Simulation summary

r²SCAN+rVV10 run on CF2 on the clean Ta-terminated (0001) surface of θ-TaN, molecular adsorption, coverage 1.12 nm⁻² (remark: the surface is metastable, as it has a lower form; at best metastable, as a reacted form is lower in r2SCAN+rVV10) finished: shortest bond from adsorbate C to surface Ta = 2.08 Å, shortest bond from adsorbate F to surface Ta = 2.23 Å, largest change in C-F bond length on adsorption = 0.170 Å